Computed values

Formula & Space group & System & Method & Remark & Result \\
\hline
amorphous mixed oxide of indium, gallium and zinc in the atomic proportions 1:3:2 & - & In atom (bonded to 5 O at 2.05 to 2.18 Å), undefected host, quenched structure no. 2 & r²SCAN with semicore states & such values missed their lab check, which had only other elements; a learned potential made the glass & ¹¹⁵In quadrupole coupling C_Q (eQV_zz/h) 201 MHz \\
gas-phase dissociative ionization e⁻ + CH2SiMe3 → CH3Si(CH)(CH3)2⁺ (rearranged) + H + 2 e⁻ & - & parent molecule: trimethylsilylmethyl radical & B2GP-PLYP-D3(BJ)//ωB97X-D3(BJ) & not checked against measurements & thermochemical onset at 0 K 10.05 eV \\
gas-phase reaction InBr3(py) → InBr3 + pyridine & - & py: pyridine & a collision-limit estimate on r²SCAN-D4//PBE0-D3(BJ) & not checked against measurements & maximum possible log10 k∞ at 200 °C, k∞ in s⁻¹ 4.1; maximum possible log10 k∞ at 300 °C, k∞ in s⁻¹ 6.6; maximum possible log10 k∞ at 400 °C, k∞ in s⁻¹ 8.3 \\
CH3C* dissociation into CH3* and C* on the Si-terminated Mo5Si3(110) surface & - & - & RPBE//rev-vdW-DF2 & not checked against measurements & reaction energy E_rxn, non-interacting separate adsorbates 0.99 eV \\
CHF3 adsorbed on silicon (100)-(2×1) with one OH and one H on every dimer, the OH groups lined up on the same side of the row & - & adsorbed without dissociation, 0.85/nm² & r²SCAN+rVV10 & - & net Bader charge of the adsorbate -0.03 e; vacuum energy level shift on adsorption 0.02 eV \\
TiN(111) terminated by a full O overlayer where the next N plane would sit, with one H per three O & - & reaction O-H* + HfCp2Me2 → O-Hf(C5H5)2Me* + CH4 (HfCp2Me2 = bis(cyclopentadienyl)dimethylhafnium), 0.93 nm² periodic slab, gas held at 10 Pa & transition-state theory on r²SCAN+rVV10 & this method missed its lab check on sticking probabilities; a higher saddle may lie on the way & log10 of the net rate per site in s⁻¹ at 150 °C, ignoring competing reactions 1.4; log10 of the net rate per site in s⁻¹ at 250 °C, ignoring competing reactions 0.9; log10 of the net rate per site in s⁻¹ at 350 °C, ignoring competing reactions 0.5; log10 of the net rate per site in s⁻¹ at 450 °C, ignoring competing reactions 0.3 \\
Ir & Fm-3m & chromium replacing iridium at the 60-degree (1/2)⟨110⟩ dislocation, b = 1/2⟨110⟩, ξ ∥ ⟨110⟩, (111) glide plane, defect repeated periodically every 8.1 Å along the line & RPBE on PBEsol geometries & the same calculation in r2SCAN missed its lab check in other metals & dislocation binding energy E_b (E_b > 0 means attraction) 0.23 eV \\
4H-SiC & - & B on the C site (BC), 4H polytype, charge 0, spin 1/2, on the quasi-cubic site of C, about C1 symmetry, nucleus: Si with 3 C at 1.89 to 1.90 Å and 1 B at 1.92 Å, 1.92 Å from the atom with the most spin, mean of 2 alike & r²SCAN on HSE06 geometries & - & local spin population from Voronoi analysis 0.000 electrons \\
180° domain wall of (100) orientation in Hf0.5Zr0.5O2 in its polar orthorhombic Pca2_1 structure & - & with the tetragonal pattern reversed and the polar layers in register, cations ordered in planes that alternate along c, at +1% biaxial strain across the polar axis & LDA on r²SCAN+rVV10 geometries & not checked against measurements & areal energy density of the domain wall 270.8 mJ/m²; barrier for the whole wall to move one step with oxygen crossing the cation plane 39.2 mJ/m² \\
the reaction CCHCHCO* → CHCHC* + CO* on Ru(0001) & - & - & r²SCAN+rVV10//rev-vdW-DF2 & not checked against measurements & reaction energy E_rxn, non-interacting separate adsorbates -0.37 eV \\
a-InGaZnO4 model prepared by cooling at 3 K/ps & - & O atom (bonded to 1 In, 1 Ga and 1 Zn; 2.67 Å from the defect) at interstitial H (charge +1; as a hydroxyl; nearest metals Zn at 2.5 Å, Zn at 2.6 Å, In at 2.7 Å, Zn at 2.9 Å and Zn at 3.0 Å) & LAK on r²SCAN geometries & such values missed their lab check; a learned potential made the glass & ¹⁷O NMR quadrupolar coupling parameter C_Q 4.66 MHz \\
amorphous mixed oxide of indium, gallium and zinc in the atomic proportions 5:1:6 & - & O atom (bonded to 1 In and 2 Zn; 3.46 Å from the defect) at an O vacancy holding one H (charge -1; as H on metal; the missing O was bonded to 3 In; nearest metals In at 1.9 Å, In at 2.2 Å, In at 2.4 Å, In at 2.5 Å and Ga at 3.6 Å) & DFT (r2SCAN) & such values missed their lab check; a learned potential made the glass; it may ionize in a larger cell; metals trap two of the electrons, and in HSE06 such forms are almost never as stable as charge +1; includes a lasting rearrangement of the glass; the sign means little, as η is near 1 & ¹⁷O NMR quadrupolar coupling parameter C_Q -3.23 MHz; EFG tensor asymmetry 0.94 \\
FE-phase HfO2 (Pca21) with [Al] = 6.25% of cation sites, compensating [V_O] = 1.56% of O sites and the dopants filling consecutive cation c-planes one by one & - & σ = 0, Hf30Al2O63 simulation cell, monodomain, direction 1 = longest axis, direction 3 = +P defined from the fluorite structure & hybrid DFT (HSE06) & not checked against measurements & e33 -1.50 C m⁻²; e31 -2.50 C m⁻²; e32 -1.43 C m⁻²; e15 -0.46 C m⁻²; e24 0.47 C m⁻² \\
reaction Rh(acac)(cod)* → Rh(CH3C(O)CHC(CH2)O)(cod)* + H* on Rh(111) precovered with 3.8 NH per nm² & - & 1.57 nm² cell, acac: acetylacetonate, cod: 1,5-cyclooctadiene & harmonic transition-state theory on optB88-vdW//rev-vdW-DF2 & the same calculation in rev-vdW-DF2 missed its lab check on clean surfaces' barriers; the barrier may be too high, as the path starts above the reactants' lowest state; any barrier to entering the layer is left out; may be too fast, as any rise to the separated fragments isn't counted & log10(s_r) at 300 °C, with s_r the reactive sticking coefficient without blocking by the layer 0.0 \\
CuAu-I ordered In0.5Ga0.5As & - & Ga vacancy (VGa), spin magnetic moments of 0 and 1 μB in charge states -1 and -2, respectively & DFT (r2SCAN) & the spin is unsure; may be a broken-symmetry spin state; depends on the cell's size; such energies were too low in their lab check & vertical hole photoionization energy of the defect in charge state -1 0.29 eV \\
gaseous ZnMe & - & name: methylzinc & binary-encounter-Bethe (BEB) theory on Hartree-Fock orbitals with an ωB97M-V threshold & not checked against measurements & 50 eV total electron ionisation (EI) cross-section 6.30 Å²; 70 eV total electron ionisation (EI) cross-section 6.50 Å²; 100 eV total electron ionisation (EI) cross-section 6.26 Å²; 200 eV total electron ionisation (EI) cross-section 5.09 Å²; 500 eV total electron ionisation (EI) cross-section 3.21 Å²; 1000 eV total electron ionisation (EI) cross-section 2.05 Å² \\
RuO2 + I channel of gas-phase RuO2I dissociation & - & - & ωB97M-V//ωB97X-D3(BJ) & not checked against measurements; unsure, as CCSD(T) disagrees & dissociation energy at 0 K 1.88 eV \\
Al,F-codoped t-Hf0.5Zr0.5O2 (P42/nmc) with 12.5% Al on the cation sublattice and 6.25% F on the anion sublattice & - & stress-free, Hf14Zr14Al4O60F4 SQS supercell, one configuration & r²SCAN+rVV10 & the tetragonal cell is distorted, and is tetragonal only on average & average AIM (Bader) charge of Al 2.60 e; average AIM (Bader) charge of Hf 2.73 e; average AIM (Bader) charge of Zr 2.69 e; average AIM (Bader) charge of O -1.38 e; average AIM (Bader) charge of F -0.86 e \\
gas-phase reaction CH3CHCHCCH → CH2CHCHCCH + H & - & - & ωB97M-V//PBE0-D3(BJ) & - & enthalpy of reaction at 298 K 347.2 kJ/mol \\
intermediate in the aqueous oxidation of the Si-Si bond of Si(SiH3)(PH2)(OH)-SiH3 (a cluster model of silicon with phosphorus) by peracetic acid & - & 3 further explicit waters, etchant at 1 mol/L, multistep oxidation; at this point: adduct & B3LYP-D4/C-PCM & - & Si(central)–Si(leaving) bond length 2.370 Å \\
amorphous HfO2 with 6.7 OH per nm² & - & N atom (bonded to 2 C, and to Hf of the surface) of intact adsorbed pyridine, coverage 0.84 per nm² & PBEsol ΔSCF on r²SCAN+rVV10 geometries & not checked against measurements; one small patch, and a learned potential made the glass & core-level N 1s binding-energy shift (relative to N bonded to 2 C in gaseous pyridine) -0.41 eV \\
SiMe2(NMe2)2 adsorbed on bare θ-TaN(0001), ending in Ta & - & adsorbed without dissociation, 1.12/nm² & r²SCAN+rVV10 & the surface is metastable, as it has a lower form; at best metastable, as a reacted form is lower in r2SCAN+rVV10 & deformation energy of the surface 0.29 eV; adsorbate distortion energy 4.03 eV; ΔE_int of the deformed adsorbate and slab -6.32 eV; non-local dispersion part of the adsorption energy -1.08 eV \\
dissociative electron capture by gaseous SOBr2 to give SOBr⁻ and atomic bromine & - & - & PBE0-D3(BJ)//ωB97X-D3(BJ) & not checked against measurements; a ground state's spin is unsure & thermochemical onset at 0 K -0.27 eV \\
alpha-quartz SiO2 & - & Ag on the Si site (AgSi), charge 0, spin 1/2, about C2 symmetry, nucleus: O with 2 Si at 1.61 Å, 2.57 Å from the atom with the most spin, mean of 2 alike & hybrid DFT (HSE06) & HSE06, which gave the structure, may spread the hole too far & p-orbital spin population in the atom's PAW sphere 0.017 electrons \\